{"compound": "Ti4AuAsN2", "space_group": "P-6m2", "method": "r²SCAN", "V/N [Å3/atom]": 13.1}